Calculated properties

With HSE06 + spin-orbit coupling, we obtain for conduction electrons in Pb2As3O6Br [P21/m, no. 11] a thermoelectric power at 900 K and a carrier density of 1e+18 cm⁻³ of -722 uV/K, a thermoelectric power at 900 K and a carrier density of 1e+19 cm⁻³ of -524 uV/K, a thermoelectric power at 900 K and a carrier density of 1e+20 cm⁻³ of -327 uV/K and a thermoelectric power at 900 K and a carrier density of 1e+21 cm⁻³ of -138 uV/K. Calculations on Ga2Se5 [C2/m, no. 12] with HSE06 + spin-orbit coupling yield a Seebeck coefficient along the most conductive principal axis at 900 K without doping of -426 uV/K, a thermoelectric power of the undoped crystal along its second-best conducting axis at 900 K of -487 uV/K and an intrinsic thermopower along the third most conductive direction at 900 K of -463 uV/K. Calculations on hole transport in Bi2Te3 [R3m, no. 160] with HSE06 + spin-orbit coupling yield a thermoelectric power at 900 K and a carrier density of 1e+18 cm⁻³ of -62 uV/K, a thermoelectric power at 900 K and a carrier density of 1e+19 cm⁻³ of -17 uV/K, a thermoelectric power at 900 K and a carrier density of 1e+20 cm⁻³ of 232 uV/K and a thermoelectric power at 900 K and a carrier density of 1e+21 cm⁻³ of 150 uV/K. Calculations on RbAu3S2 [P-3m1] with r²SCAN+rVV10 yield a u_rms of Rb along c at 298 K of 0.193 Å, a u_rms of Rb perpendicular to c at 298 K of 0.201 Å, a u_rms of Au along c at 298 K of 0.168 Å, a u_rms of Au perpendicular to c at 298 K of 0.170 Å, a u_rms of S along c at 298 K of 0.159 Å and a u_rms of S perpendicular to c at 298 K of 0.180 Å.